Computed values

BaZrF₆ (No. 166) | r²SCAN shifted to the HSE06 gap | refractive index extrapolated to infinite wavelength 1.53 | ion-clamped dielectric constant 2.34 | refractive index at 589 nm 1.54 | birefringence in the long-wavelength limit 0.029 | refractive-index anisotropy at 589 nm 0.030 | Abbe number 84
Fe(SeO4)F (P-1) | r²SCAN+U | hull distance 0.0 meV per atom | volumetric mass density 3.88 g/cc
SrPdCuZn2 (Imm2) | DFT-r2SCAN | Pd 4d orbital occupancy per atom 9.7 | palladium 4d band centre (filled states only, Fermi level at zero) -3.03 eV | Cu 3d orbital occupancy per atom 9.8 | copper 3d band centre (filled states only, Fermi level at zero) -2.77 eV | Zn 3d orbital occupancy per atom 10 | zinc 3d band centre (filled states only, Fermi level at zero) -7.46 eV
Cs₂KCuF₆ double perovskite | DFT-r2SCAN | nearest-neighbour bond length d(Cu–F) 1.90 Å | nearest-neighbour bond length d(K–F) 2.57 Å | nearest-neighbour bond length d(Cs–F) 3.18 Å